r2SCAN+U run on nickel orthosilicate spinel finished: m_e* (DOS) = 5.0 m_e, effective density of states in the conduction band at room temperature = 2.8e+20 cm⁻³, energy separation to the next conduction band of the same spin = 0.05 eV, hole effective mass = 2.1 m_e, hole density-of-states effective mass = 2.4 m_e, N_v at room temperature = 9.4e+19 cm⁻³